First-principles data

monoclinic BaSr5O6 in C2/m was studied in r²SCAN, where its RMS atomic displacement (Ba, a axis, 298 K) equals 0.083 Å, its rms displacement u_rms of Ba along [010] at T = 298 K equals 0.083 Å, its rms thermal displacement of Ba atoms parallel to c at 298 K equals 0.084 Å, its RMS atomic displacement (Sr, a axis, 298 K) equals 0.081 Å, its rms displacement u_rms of Sr along [010] at T = 298 K equals 0.081 Å and its rms thermal displacement of Sr atoms parallel to c at 298 K equals 0.080 Å.